First-principles data

Calculations on Ba5InSi2 (space group I4/mcm, tetragonal) with DFT (r2SCAN) yield a principal EFG component Vzz at the In site of -9.55 ×10²¹ V/m², a (Vxx − Vyy)/Vzz at the In site of 0.00, an In quadrupolar coupling magnitude of 178 MHz, a highest In NQR frequency of 29.7 MHz, a principal EFG component Vzz at the Si site of 2.19 ×10²¹ V/m² and a (Vxx − Vyy)/Vzz at the Si site of 0.11.
Calculations on BaZn3(BO3)2F2 (space group P-3, trigonal) with DFT (r2SCAN) yield a principal EFG component Vzz at the Ba site of 5.04 ×10²¹ V/m², a (Vxx − Vyy)/Vzz at the Ba site of 0.00, a Ba quadrupolar coupling magnitude of 28.8 MHz, a highest Ba NQR frequency of 14.4 MHz, a principal EFG component Vzz at the B site of 2.66 ×10²¹ V/m² and a (Vxx − Vyy)/Vzz at the B site of 0.00.
Calculations on HgIn2ThI6 (space group R3, rhombohedral) with r2SCAN+rVV10 yield a principal EFG component Vzz at the Th site of 3.86 ×10²¹ V/m², a (Vxx − Vyy)/Vzz at the Th site of 0.00, a Th quadrupolar coupling magnitude of 290 MHz and a highest Th NQR frequency of 87.1 MHz.
Calculations on C8H2CdCl2O4 (space group P2_1/c, monoclinic) with r2SCAN+rVV10 yield a principal EFG component Vzz at the Cd site of 3.68 ×10²¹ V/m² and a (Vxx − Vyy)/Vzz at the Cd site of 0.69.
Calculations on CsPb(CO3)F (space group P-6m2) with DFT (r2SCAN) yield a principal EFG component Vzz at the C site of 3.07 ×10²¹ V/m², a (Vxx − Vyy)/Vzz at the C site of 0.00, a principal EFG component Vzz at the O site of 10.8 ×10²¹ V/m², a (Vxx − Vyy)/Vzz at the O site of 0.66, an O quadrupolar coupling magnitude of 6.71 MHz and a highest O NQR frequency of 1.88 MHz.
Calculations on BaGaAl (space group P4/nmm, tetragonal) with DFT (r2SCAN) yield a principal EFG component Vzz at the Ba site of 3.96 ×10²¹ V/m², a (Vxx − Vyy)/Vzz at the Ba site of 0.00, a Ba quadrupolar coupling magnitude of 22.6 MHz, a highest Ba NQR frequency of 11.3 MHz, a principal EFG component Vzz at the Ga site of -0.23 ×10²¹ V/m² and a (Vxx − Vyy)/Vzz at the Ga site of 0.00.
With DFT (r2SCAN), we obtain for Sc5TiIr6 (space group Immm, orthorhombic) a principal EFG component Vzz at the Ti site of -0.46 ×10²¹ V/m², a (Vxx − Vyy)/Vzz at the Ti site of 0.47, a Ti quadrupolar coupling magnitude of 2.73 MHz and a highest Ti NQR frequency of 0.572 MHz.
With DFT (r2SCAN), we obtain for BaRh2Zn2 (space group I4/mmm, tetragonal) a principal EFG component Vzz at the Zn site of 5.95 ×10²¹ V/m², a (Vxx − Vyy)/Vzz at the Zn site of 0.00, a Zn quadrupolar coupling magnitude of 17.6 MHz and a highest Zn NQR frequency of 5.27 MHz.
With DFT (r2SCAN), we obtain for MnZn2Ga (space group P4/mmm) a principal EFG component Vzz at the Mn site of -0.13 ×10²¹ V/m², a (Vxx − Vyy)/Vzz at the Mn site of 0.00, a Mn quadrupolar coupling magnitude of 1.05 MHz, a highest Mn NQR frequency of 0.315 MHz, a principal EFG component Vzz at the Zn site of 2.62 ×10²¹ V/m² and a (Vxx − Vyy)/Vzz at the Zn site of 0.29.
With r2SCAN+rVV10, we obtain for AgCuSn2Te4 (space group Fmm2, orthorhombic) a principal EFG component Vzz at the Sn site of 3.49 ×10²¹ V/m² and a (Vxx − Vyy)/Vzz at the Sn site of 0.63.
Calculations on C7H3NF2 (space group P-1, triclinic) with r2SCAN+rVV10 yield a principal EFG component Vzz at the N site of -8.17 ×10²¹ V/m², a (Vxx − Vyy)/Vzz at the N site of 0.21, a N quadrupolar coupling magnitude of 4.04 MHz and a highest N NQR frequency of 3.24 MHz.
With r2SCAN+rVV10, we obtain for C16H11ClOSe (space group P-1, triclinic) a principal EFG component Vzz at the O site of 19.5 ×10²¹ V/m², a (Vxx − Vyy)/Vzz at the O site of 0.11, an O quadrupolar coupling magnitude of 12.1 MHz, a highest O NQR frequency of 3.61 MHz, a principal EFG component Vzz at the Se site of -33.2 ×10²¹ V/m² and a (Vxx − Vyy)/Vzz at the Se site of 0.26.
Calculations on LaIn4 (space group Imma, orthorhombic) with DFT (r2SCAN) yield a principal EFG component Vzz at the La site of 1.37 ×10²¹ V/m², a (Vxx − Vyy)/Vzz at the La site of 0.99, a La quadrupolar coupling magnitude of 6.84 MHz and a highest La NQR frequency of 1.31 MHz.
With DFT (r2SCAN), we obtain for Zr6Pd5Cu (space group P-1) a principal EFG component Vzz at the Cu site of -2.68 ×10²¹ V/m², a (Vxx − Vyy)/Vzz at the Cu site of 0.84, a Cu quadrupolar coupling magnitude of 14.2 MHz and a highest Cu NQR frequency of 7.91 MHz.
Calculations on K2Ag2ThTe4 (space group C2/m, monoclinic) with r2SCAN+rVV10 yield a principal EFG component Vzz at the Th site of 11.5 ×10²¹ V/m², a (Vxx − Vyy)/Vzz at the Th site of 0.89, a Th quadrupolar coupling magnitude of 867 MHz and a highest Th NQR frequency of 233 MHz.
Calculations on SrYMg2 (space group P4/mmm) with DFT (r2SCAN) yield a principal EFG component Vzz at the Mg site of 0.92 ×10²¹ V/m², a (Vxx − Vyy)/Vzz at the Mg site of 0.88, a Mg quadrupolar coupling magnitude of 4.42 MHz and a highest Mg NQR frequency of 1.19 MHz.